r²SCAN+rVV10 predicts that CoLi2S2 (No. 137) has a net magnetic moment of 0.0 μB/atom.
r2SCAN predicts that Lu5Ir3 (P63/mcm) has a net magnetic moment of 0.0 μB/atom.
PBE+D3 predicts that As2Cl12Br2 (No. 2) has a net magnetic moment of 0.0 μB/atom.
r²SCAN+rVV10 gives Rb2LiCuCl6 (Pnnm) a net magnetic moment of 0.0 μB/atom.
PBE predicts that CrCs2Br4 (No. 64) has a net magnetic moment of 0.6 μB/atom.
PBE gives lithium perrhenate (No. 181) a net magnetic moment of 0.0 μB/atom.
PBE gives La2NiO3F2 (Cccm) a net magnetic moment of 0.0 μB/atom.
r²SCAN+rVV10 predicts that NdTmS3 (P21/m) (remark: 4f moments left out) has a net magnetic moment of 0.0 μB/atom.
r2SCAN gives ZrNpLi4N4 (No. 164) a net magnetic moment of 0.3 μB/atom.
r2SCAN gives TiZr2N (No. 63) a net magnetic moment of 0.0 μB/atom.
r2SCAN predicts that Nb3NaO6 (No. 71) has a net magnetic moment of 0.0 μB/atom.
r2SCAN gives TcCuBa2O6 (No. 139) (remark: the magnetic order is undecided) a net magnetic moment of 0.2 μB/atom.
r²SCAN+U gives VThF6 (No. 225) (remark: the magnetic order is undecided) a net magnetic moment of 0.0 μB/atom.
r2SCAN predicts that cubic perovskite lead manganite has a net magnetic moment of 0.0 μB/atom.
r2SCAN predicts that PtMn3B2 (No. 38) has a net magnetic moment of 0.0 μB/atom.
r2SCAN predicts that CdCu4BaO4 (No. 20) has a net magnetic moment of 0.0 μB/atom.